DFT results

[PBEsol ΔSCF on r²SCAN+rVV10 geometries] bare bixbyite Y2O3(111), surface Y atom (bonded to 5 O, and to Cl of the adsorbate; 1.1 Å below the adsorbate-free surface's top heavy atom) beside reacted MoO2Cl2 (split into ClMoO2 (on O and Y) and Cl (on Y)), coverage 0.52 per nm² (remark: its lab check passed, but had no case like this; other products may be lower; less sure for a transition metal in a compound): E_B(Y 3d5/2) − E_B(substrate Y 3d5/2) = 0.70 eV